Calculated properties

Calculations on PrAu2In4 (100) (#62) with DFT-r2SCAN yield a surface energy σ of 0.78 J m-2.
Calculations on the (11-21) surface of 8H-SiC (P63mc) with DFT-r2SCAN (remark: may be polar) yield a surface energy σ of 3.39 J m-2. Measurements on SiC (hexagonal, P63mc) find a mean surface energy of 3 J/m².
With DFT-r2SCAN, we obtain for orthorhombic perovskite calcium ruthenium trioxide (101) a surface energy σ of 1.45 J m-2.
With DFT-r2SCAN, we obtain for Sr2CaReO6 (11-1) (#14) a surface energy σ of 1.06 J m-2.
With DFT-r2SCAN, we obtain for ScHf2NbCo8 (11-23) (#160) a surface energy σ of 2.53 J m-2.
Calculations on Li2BaMg10 (100) (#69) with DFT-r2SCAN yield a surface energy σ of 0.64 J m-2.
Calculations on CdIn2SiAs4 (001) (#121) with r²SCAN+rVV10 yield a surface energy σ of 0.89 J m-2.
Calculations on the (001) surface of Gd4Ga2O9 (P21/c) with DFT-r2SCAN yield a surface energy σ of 1.12 J m-2.
With DFT-r2SCAN, we obtain for Hf6Fe16Si7 (100) (#225) a surface energy σ of 2.18 J m-2.
Calculations on In2AlN3 (313) (#8) with DFT-r2SCAN yield a surface energy σ of 1.58 J m-2.
With DFT-r2SCAN, we obtain for the (211) surface of Gd2Zr2O7 (Fd-3m) a surface energy σ of 1.56 J m-2.
Calculations on KCoO2 (001) (#129) with DFT-r2SCAN yield a surface energy σ of 0.22 J m-2.
Calculations on pyrite-type lead(IV) oxide (210) with DFT-r2SCAN yield a surface energy σ of 0.88 J m-2.
With DFT-r2SCAN, we obtain for Zr2O (01-11) (#164) a surface energy σ of 1.61 J m-2.
With DFT-r2SCAN, we obtain for Ir3Au2 (01-18) (#166) a surface energy σ of 1.60 J m-2.
With DFT-r2SCAN, we obtain for Ti4ON (310) (#109) a surface energy σ of 2.26 J m-2.
Calculations on the (11-22) face of yuanjiangite (AuSn) with DFT-r2SCAN yield a surface energy σ of 0.66 J m-2.
Calculations on SrMgZnSn2 (112) (#129) with DFT-r2SCAN yield a surface energy σ of 0.64 J m-2.
With r²SCAN+rVV10, we obtain for the (010) surface of Hf5Pb2 (Cmcm) a surface energy σ of 1.09 J m-2.
With r²SCAN+rVV10, we obtain for the (10-11) surface of GeSb3Te6 (R3) (remark: perhaps lowered by a distortion) a surface energy σ of 0.27 J m-2.
Calculations on SrZnBi2 (116) (#139) with r²SCAN+rVV10 yield a surface energy σ of 0.66 J m-2.
With DFT-r2SCAN, we obtain for Cu2Ga2Te3Se (11-1) (#5) a surface energy σ of 0.37 J m-2.
With DFT-r2SCAN, we obtain for the (100) surface of Mn3Co4Si (I4/mmm) a surface energy σ of 2.40 J m-2.
Calculations on the (100) surface of Sn2O3 (P21/c) with DFT-r2SCAN yield a surface energy σ of 0.08 J m-2.